Calculated properties

Calculations on [Si(O)(OSiH3)3]⁻ + HF → [Si(O)F(OSiH3)2]⁻ + SiH3(OH) (in water) (1 M undissociated species in pure water, implicit solvent only) with DLPNO-CCSD(T)/CBS//B3LYP-D4 plus ωB97M-V/SMD solvation (remark: checked against only a few measurements; the continuum hydrates HF too weakly; continuum solvation is poor at so high a charge) yield a G(products) − G(reactants) at 25 °C of -36.3 kJ mol⁻¹. With ωB97M-V/C-PCM//B3LYP-D4, we obtain for the NH2OH + GeH2(OH)(GeH3) reaction yielding GeH2(OH)(ONH2) + GeH4 in water (1 M undissociated species in pure water, implicit solvent only) (remark: checked against only a few measurements) a G(products) − G(reactants) at 25 °C of -10.7 kJ mol⁻¹. Calculations on the aqueous reaction H3PO4 + Cd(OH)(TeH)(H2O)2 → P(O)(OH)2(OCd(OH)(H2O)2) + TeH2 (undissociated molecules at 1 mol/L in pure water, no explicit solvent) with r²SCAN-D4/SMD//B3LYP-D4 (remark: checked against only a few measurements) yield a G(products) − G(reactants) at 25 °C of 23.1 kJ mol⁻¹. Calculations on the HOCl + Ge(SiH3)4 reaction yielding HCl + Ge(SiH3)3(OSiH3) in water (1 M undissociated species in pure water, implicit solvent only) with DLPNO-CCSD(T)/CBS//B3LYP-D4 plus ωB97M-V/SMD solvation (remark: checked against only a few measurements) yield a G(products) − G(reactants) at 25 °C of -313.4 kJ mol⁻¹. With r²SCAN-D4/SMD//B3LYP-D4, we obtain for the aqueous reaction HF + H16Ge10O (SMILES [OH][Ge]12[GeH2][GeH]3[GeH2][GeH]([GeH2][GeH]([GeH2]3)[GeH2]1)[GeH2]2) → H17FGe10O (SMILES [OH][Ge]1([F])[GeH2][GeH]2[GeH2][GeH]([GeH3])[GeH2][GeH]([GeH2]2)[GeH2]1) (1 M undissociated species in pure water, implicit solvent only) (remark: checked against only a few measurements; the continuum hydrates HF too weakly) a G(products) − G(reactants) at 25 °C of -11.4 kJ mol⁻¹. Calculations on the H2O + Si(OH)2(OSiH3)(CH2CH2CF3) reaction yielding SiH3(OH) + Si(OH)3(CH2CH2CF3) in water (1 M undissociated species in pure water, implicit solvent only) with DLPNO-CCSD(T)/CBS//B3LYP-D4 plus ωB97M-V/SMD solvation (remark: checked against only a few measurements) yield a G(products) − G(reactants) at 25 °C of 9.7 kJ mol⁻¹. Calculations on the NH2OH + SiH(OH)(SiH3)2 reaction yielding Si(OH)(ONH2)(SiH3)2 + H2 in water (1 M undissociated species in pure water, implicit solvent only) with ωB97M-V/SMD//B3LYP-D4 (remark: checked against only a few measurements) yield a G(products) − G(reactants) at 25 °C of -66.1 kJ mol⁻¹ and an electronic energy difference ΔE_el (products minus reactants) of -66.8 kJ mol⁻¹. Calculations on the S(O)2(OH)(OOH) + GeH(SiH3)3 reaction yielding H2SO4 + Ge(OH)(SiH3)3 in water (1 M undissociated species in pure water, implicit solvent only) with r²SCAN-D4/SMD//B3LYP-D4 (remark: checked against only a few measurements) yield a G(products) − G(reactants) at 25 °C of -351.6 kJ mol⁻¹. With ωB97M-V/SMD//B3LYP-D4, we obtain for the HF + Ge(GeH3)3(OGeH3) reaction yielding GeF(GeH3)3 + GeH3(OH) in water (1 M undissociated species in pure water, implicit solvent only) (remark: checked against only a few measurements; the continuum hydrates HF too weakly) a G(products) − G(reactants) at 25 °C of -38.4 kJ mol⁻¹ and an electronic energy difference ΔE_el (products minus reactants) of -29.2 kJ mol⁻¹. Calculations on the H2O2 + AlCl2(AsH2)(H2O) reaction yielding H2O + AlCl2(OAsH2)(H2O) in water (1 M undissociated species in pure water, implicit solvent only) with PBE0-D3(BJ)/SMD//B3LYP-D4 (remark: checked against only a few measurements) yield a G(products) − G(reactants) at 25 °C of -374.9 kJ mol⁻¹. With ωB97M-V/C-PCM//B3LYP-D4, we obtain for the reaction H2O2 + Hf(OH)3(OHfF2(OH)) → HfF2(OH)(OOH) + Hf(OH)4 in aqueous solution (1 M undissociated species in pure water, implicit solvent only) (remark: checked against only a few measurements) a G(products) − G(reactants) at 25 °C of 1.2 kJ mol⁻¹. With DLPNO-CCSD(T)/CBS//B3LYP-D4 plus ωB97M-V/SMD solvation, we obtain for the NH2OH + GeH3(GeH3) reaction yielding GeH2(GeH3)(ONH2) + H2 in water (1 M undissociated species in pure water, implicit solvent only) (remark: checked against only a few measurements) a G(products) − G(reactants) at 25 °C of 12.0 kJ mol⁻¹.